crystal	symmetry	functional	result
VAsO4	P21/c	r2SCAN	unsigned quadrupole coupling constant (QCC) of As 64.7 MHz; highest-frequency As NQR line 35.7 MHz
CuAu₅Bi	P4/mmm, no. 123	r2SCAN	unsigned quadrupole coupling constant (QCC) of Bi 94.0 MHz; highest-frequency Bi NQR line 15.7 MHz